Simulation summary

beta-Ga2O3 (space group C2/m), Be on Ga's site next to a vacancy of O, charge 0, spin 1/2, on the Ga site with 4 O at a mean 1.84 Å and the O site with 3 Ga at a mean 1.91 Å, about Cs symmetry, nucleus: Ga with 5 O at 1.93 to 2.07 Å, with the most spin, mean of 2 alike by DD-PBE0 on HSE06 geometries (remark: this charge is never the stable one) → quadrupole coupling eQVzz/h of ⁶⁹Ga 23.8 MHz, net spin on the atom (in its Voronoi cell) 0.242 electrons
amorphous oxide of Ga and Zn in the atomic ratio 2:1, Zn atom (bonded to 4 O; 3.46 Å from the defect) at interstitial H (charge -1; as a hydroxyl; nearest metals Ga at 2.4 Å, Zn at 2.7 Å, Ga at 2.7 Å, Ga at 3.0 Å and Zn at 3.1 Å) by LAK on r2SCAN geometries (remark: such values missed their lab check; a learned potential made the glass; metals trap two of the electrons) → quadrupole coupling C_Q of ⁶⁷Zn 24.3 MHz
a single Cl adatom on monolayer WS2 by DFT (PBEsol) (remark: not checked against measurements) → adsorption energy from the free atom (negative if bound) -0.977 eV
cubic Mo₃Si (space group Pm3̄n), unsupported nanowire of diameter 0.43 nm with its axis along [110], made, 7 atoms per unit cell, composition Mo₅Si₂ by PBEsol + non-self-consistent spin-orbit coupling on rescaled r2SCAN geometries (remark: functionals differ widely on its moments) → density of states at the Fermi level (broadened, with the Fermi level inside its gap) 0.0002 states/(eV atom)
C on Hf's site near the interface of amorphous HfO2 on amorphous SiO2, 0.1 Å into the amorphous SiO2 from interface 2, at a site bonded to 7 O by HSE06 hybrid DFT (remark: one site in one model; its depth differs with its charge) → net spin moment (charge state +2) 0.00 μB, length of the C atom's shortest bond, to O (charge state +2) 1.223 Å, intrinsic atomic orbital (IAO) charge of the C atom (charge state +2) 0.75 e
ordered Hf₀.₅Zr₀.₅O₂ (space group Pc), Ti on the Hf site paired with N on the O site (Ti_Hf–N_O), polar orthorhombic phase, Hf and Zr in alternate (001) planes, charge 0, spin 1/2, on the O site with 2 Hf and 1 Zr at a mean 2.11 Å, about C1 symmetry, nucleus: Hf with 6 O at 2.03 to 2.27 Å and 1 N at 2.26 Å, 2.26 Å from the atom with the most spin by PBEsol on HSE06 geometries (remark: hardly checked against measurements for such a metal; this charge is never the stable one; the isotropic part lacks core polarization) → isotropic ¹⁷⁷Hf hyperfine coupling a -12.6 MHz, axial ¹⁷⁷Hf hyperfine coupling b (A∥ = a + 2b) -0.35 MHz
α-cristobalite SiO₂(101) with single silanols (one OH per surface Si) at 4.9 per nm², reaction O-WCl4* + Si2H6 → O-WHCl3* + SiH2(SiH3)Cl (ligand swap with a co-reactant; following O-H* + WCl5 → O-WCl4* + HCl; the grafted W is bonded to one O and one OH of the surface), 1.63 nm² supercell by RPBE//r2SCAN+rVV10 (remark: not checked against measurements; the reference surface relaxed to a lower form) → activation barrier (from the adsorbed state) 0.58 eV, transition-state energy (relative to the separated reactants) 0.81 eV, reverse barrier (from the adsorbed products) 0.46 eV, overall barrier (largest rise from any state to a later one, desorption included) 0.81 eV
hexagonal GaN (space group P6₃mc), interstitial sodium at an a-type threading edge dislocation (TED), Burgers vector 1/3⟨11-20⟩, line along [0001], glide plane (1-100), core structure: 8 ring, one defect per 10.4 Å of line by r2SCAN meta-GGA (remark: not checked against measurements) → transition level above the bulk valence band (+1/-1, at the core) 1.59 eV
dissociation of adsorbed NH₃ into adsorbed NH₂ and H on Ru(101̄5) with 1.8 preadsorbed Cp ligands per nm², supercell area of 1.69 nm² by optB88-vdW//rev-vdW-DF2 (remark: not checked against measurements) → reaction energy (each species adsorbed separately) -0.64 eV
atomic Si on the Pd(111) surface, 1.7 Si atoms/nm², most stable site by RPBE on rescaled rev-vdW-DF2 geometries (remark: the same calculation in rev-vdW-DF2 missed its lab check on pure metals) → adsorption energy (Si taken from solid Si, negative if exothermic) -1.17 eV
reaction Ni(tmeda)(C2H4)Cl* → Ni(tmeda)Cl* + C2H4* on Al-terminated NiAl(100), tmeda: tetramethylethylenediamine by r2SCAN+rVV10//rev-vdW-DF2 (remark: this method puts whole depositions too far uphill; a bond is so stretched that an adsorbate may be little more than its pieces) → reaction energy (each species adsorbed separately) -1.93 eV
(2×1)-reconstructed Si(100) surface with each dimer atom capped by a single H, band of the symmetric C-H stretch of CH3 bonded to C (one mode per cell) at the reacting site after the step Si-H* + Ru(EtCp)(dmpd) → Si-Ru(EtCp)* + Hdmpd (dmpd = 2,4-dimethylpentadienyl), 1.2 nm² surface cell by DFT (PBEsol) (remark: the product may have lower forms) → mean length of the stretching bonds 1.104 Å
freestanding (001)-oriented ZrO₂ thin film 5 cation layers thick, cut from the ferroelectric orthorhombic Pca2_1 phase, polar axis [001], no adsorbates, faces labeled by the initial (as-cut) polarization direction by r2SCAN on r2SCAN+rVV10 geometries (remark: not checked against measurements; the film left that phase as it relaxed, and what it became depends on the search) → excess energy per surface area (mean of both faces, relative to the crystal) 1.521 J/m², energy relative to the bulk monoclinic (P21/c) phase 556.9 meV per cation, vacuum level at the polarization's positive face minus that at its negative face -0.04 eV
a-InGaZnO₄ with 6.9 surface OH sites per nm², band of the antisymmetric Si-Cl stretch of Cl bonded to Si (3 modes per cell) at the reacting site before the step O-H* + O-Si(SiCl3)Cl2* → (O)2Si(SiCl3)Cl* + HCl (earlier: Si2Cl6 binds at O-H and loses Cl as HCl; SiCl3 = trichlorosilyl), 1.2 nm² surface cell by rev-vdW-DF2 (remark: one small patch, and a learned potential made the glass) → mean length of the stretching bonds 2.064 Å
amorphous In-Ga oxide (In:Ga = 1:2), Ga atom (neighbours O at 1.79, 1.81, 1.85 and 1.86 Å; nearest metal Ga at 3.16 Å; 2.74 Å from the defect) at an O vacancy holding one H (charge 0; as H on metal; the missing O was bonded to 3 Ga; nearest metals Ga at 1.6 Å, Ga at 2.2 Å, Ga at 2.6 Å, Ga at 2.8 Å and Ga at 3.1 Å) by r2SCAN meta-GGA (remark: a learned potential made the glass; this form is never the stable one in HSE06) → net s spin on the atom (in its PAW sphere) -0.001 electrons, net p spin on the atom (in its PAW sphere) -0.003 electrons, net d spin on the atom (in its PAW sphere) 0.000 electrons
wurtzite-phase ZnO in which sulfur occupies 8.33% of the anion positions, relaxed lattice, Zn₄₈O₄₄S₄ simulation cell by HSE06 hybrid DFT (remark: this method missed its lab check) → theoretical band gap (counting any defect levels) 2.5 eV
theta-Al2O3 (space group C2/m), Hf on Al's site next to a vacancy of O, charge 0, spin 1/2, on the Al site with 6 O at a mean 1.93 Å and the O site with 3 Al at a mean 1.79 Å, about Cs symmetry, nucleus: Al with 6 O at 1.86 to 2.02 Å, 3.21 Å from the atom with the most spin, mean of 2 alike by r2SCAN on HSE06 geometries (remark: the isotropic part lacks core polarization) → isotropic ²⁷Al hyperfine coupling a 10.9 MHz, axial ²⁷Al hyperfine coupling b (A∥ = a + 2b) 0.67 MHz
the aqueous cleavage of the Si-Ge bond of Si(OH)3-Ge(SiH3)3 (a cluster model of SiGe) by F⁻, 3 further explicit waters, etchant at 1 mol/L, associative path by B3LYP-D4/C-PCM (remark: this method missed its lab check; ωB97M-V's barriers for Ge and SiGe are far above those from measured etch rates) → Gibbs energy rise at 25 °C (between the two points that set ωB97M-V's barrier) 51.9 kJ/mol
(2×1)-reconstructed germanium (100) surface with one hydrogen atom bonded to each dimer atom, recoil ejection of H from the surface, kick 50° from the outward normal at a random open azimuth to the outermost H, which has 1 H-Ge bond to the surface, 1.28 nm² cell at 0 K, single trajectory after a 3.892 eV recoil by r2SCAN molecular dynamics → kinetic energy of the H along the normal (at 3.66 fs) 0.62 eV, kinetic energy of the H along the normal (at 10.35 fs) 0.15 eV, kinetic energy of the H along the normal (at 21.11 fs) 0.09 eV, kinetic energy of the H along the normal (at 33.11 fs) 0.08 eV, kinetic energy of the H along the normal (at 45.91 fs) 0.07 eV
h-BN, N vacancy paired with Be on the B site (V_N–Be_B), at the measured lattice, charge -1, spin 1/2, about C2v symmetry, nucleus: B with 3 N at 1.40 to 1.46 Å, 2.59 Å from the atom with the most spin, mean of 2 alike by HSE06 hybrid DFT (remark: in a test radical the isotropic part was over 25% off the all-electron value) → isotropic ¹¹B hyperfine coupling a 1.74 MHz, axial ¹¹B hyperfine coupling b (A∥ = a + 2b) 1.29 MHz
amorphous In-Ga-Zn oxide (In:Ga:Zn = 5:1:3), Zn atom (bonded to 5 O; 3.35 Å from the defect) at interstitial H (charge -1; as H on metal; nearest metals Zn at 1.7 Å, In at 1.9 Å, Zn at 2.5 Å, Ga at 2.9 Å and In at 3.2 Å) by LAK on r2SCAN geometries (remark: such values missed their lab check; a learned potential made the glass; usually not the lowest form at this charge) → quadrupole coupling C_Q of ⁶⁷Zn 15.9 MHz
SrTiO₃ (amorphous), reaction Ti-O + NH3 → Ti-NH2 + H-O of one molecule with one Ti-O bond, one reaction site chosen for a low transition state: 1.77 Å bond, attacked Ti 5-fold coordinated by O, leaving O linked to 1 Ti and 3 Sr, making angles of 91°, 100° and 147° with the bond by rev-vdW-DF2 on r2SCAN+rVV10 geometries (remark: barely checked against measurements; a learned potential made the glass; other bonds change too; probably about 0.2 eV too low, to judge by coupled cluster on molecules; the search is unsure in glasses with a metal; the attacked bond doesn't fully break) → transition-state energy (relative to the free gas and the empty glass) 0.64 eV
pristine Rh(111) slab, gain peak (mostly the umbrella of CH3 bonded to two Rh) in the infrared difference spectrum (after less before, reacting groups only, field normal to the surface, 20 cm-1 line width) of the step OMe* → O* + CH3* (earlier: OMe is adsorbed alone), 1.0 nm² surface cell by r2SCAN+rVV10 (remark: not checked against measurements; the product may have lower forms) → infrared intensity gained (per cell, as that of one line of the same height) 3.2 km/mol
A-La₂O₃, Zr on the La site paired with Al on the La site (Zr_La–Al_La), charge 0, spin 1/2, about Cs symmetry, nucleus: Al with 4 O at 1.78 to 1.84 Å, 1 Zr at 3.12 Å and 2 La at 3.23 Å, part of the defect, 3.12 Å from the atom with the most spin by DD-PBE0 on HSE06 geometries (remark: this charge is never the stable one; the isotropic part lacks core polarization) → isotropic ²⁷Al hyperfine coupling a 44.3 MHz, axial ²⁷Al hyperfine coupling b (A∥ = a + 2b) 0.62 MHz